When a MoTe2/WSe2 van der Waals heterostructure is calculated with r2SCAN+rVV10, the interlayer binding energy per unit area is 17.3 meV/Å^2, the d_int is 3.73 Å and the interface dipole potential step is -0.0392 eV. When a Ru (0001) contact to ZrSe3 monolayer is calculated with r2SCAN+rVV10 with HSE06 band edges (remark: the sheet didn't stay whole; this method failed a lab check: a barrier's change between two contacts, against spectra), the Schottky barrier height for electrons is 0.124 eV and the Schottky barrier height for holes is 1.10 eV. When the junction between In0.0625Al0.75Ga0.1875Sb and In0.25Ga0.75Sb on a (110) GaSb substrate is calculated with HSE06+SOC, the conduction band offset (In0.25Ga0.75Sb relative to In0.0625Al0.75Ga0.1875Sb) is -0.492 eV, the valence band offset (In0.0625Al0.75Ga0.1875Sb relative to In0.25Ga0.75Sb) is -0.369 eV, the calculated E_g(In0.0625Al0.75Ga0.1875Sb) is 1.29 eV and the calculated E_g(In0.25Ga0.75Sb) is 0.428 eV. We ran r2SCAN+rVV10 on P6/mmm YCo5(10-10) on Pmmn CuTe(001) and found that its ideal work of separation (W_sep) is 1.87 J m-2, its smallest cross-interface atomic separation is 2.45 Å and its contact potential difference is -1.39 eV. When ZnS (110) [F-43m] covered by Sr (0001) [P63/mmc] is calculated with r2SCAN+rVV10 (remark: this method failed a lab check: work of separation), the ideal work of separation (W_sep) is 1.59 J m-2. When CaWO4 (101) [I41/a] covered by Al (111) [Fm-3m] is calculated with r2SCAN+rVV10 (remark: this method failed a lab check: work of separation), the ideal work of separation (W_sep) is 0.605 J m-2. We ran r2SCAN+rVV10 with HSE06 band edges on Pd (110) [Fm-3m]/MgV2O6 (001) [C2/m] (remark: this method failed a lab check: a barrier's change between two metals on one substrate) and found that its Schottky barrier height for electrons is 1.02 eV and its Schottky barrier height for holes is 2.96 eV. We ran r2SCAN+rVV10 on NaBiO3 (0001) [R-3] covered by LaB6 (111) [Pm-3m] and found that its smallest cross-interface atomic separation is 1.36 Å and its interfacial dipole energy is 0.675 eV. We ran r2SCAN+rVV10 with HSE06 band edges on BeSe (110) [F-43m] with a BaO (100) [Fm-3m] overlayer and found that its valence band offset (BaO relative to BeSe) is 1.88 eV and its conduction band offset (BaO relative to BeSe) is 1.77 eV. When PtSn (10-10) [P63/mmc] covered by NiSi2 (111) [Fm-3m] is calculated with r2SCAN+rVV10, the ideal work of separation (W_sep) is 1.59 J m-2, the smallest cross-interface atomic separation is 2.42 Å and the contact potential difference is 0.251 eV. We ran r2SCAN+rVV10 on MgB4 (100) [Pnma] covered by RbHoSe2 (0001) [R-3m], lattice match 2 and found that its ideal work of separation (W_sep) is 0.466 J m-2 and its smallest cross-interface atomic separation is 3.08 Å. We ran r2SCAN+rVV10 with HSE06 band edges on ZnS (110) [F-43m] with a BP (110) [F-43m] overlayer and found that its valence band offset (BP relative to ZnS) is 1.86 eV and its conduction band offset (BP relative to ZnS) is 0.406 eV.